DFT results

CsRb2MnO4 in I-42m, #121, pressurized to 1 GPa by PBEsol → volume 20.4 Å³ per atom
Au2PSe in R-3m, #166 by HSE06 → volume 18.5 Å³ per atom